First-principles data

[WC] CuV₃O₈ (C2/m), biaxially strained by +1% in the (010) plane (remark: doubtful: the result may have an error that comes from the set-up or the analysis): net magnetic moment μ = 0.00 Bohr magnetons per atom